RuTi [Pm-3m], V_Ru–H complex, H coordinated by 1 Ru and 4 Ti
functional: DFT (r2SCAN)
remark: not checked against measurements
binding energy Eb between the vacancy and the H interstitial (zero-point vibrations omitted, positive if binding is favourable): 0.98 eV
ZPE-corrected binding energy of interstitial hydrogen to the vacancy (positive for attraction): 1.01 eV

TiAlN2 [I41/amd], V_Ti–H complex, H with 1 NN N, one host atom moved: Al_Al → Al_Ti
functional: PBEsol on rescaled r2SCAN geometries
remark: not checked against measurements; the lone vacancy reconstructs, with one Al atom moved from its own site to a site of Ti
binding energy Eb between the vacancy and the H interstitial (zero-point vibrations omitted, positive if binding is favourable): 2.16 eV
vacancy trap binding energy for the hydrogen interstitial (attraction positive, r2SCAN ZPVE included): 2.14 eV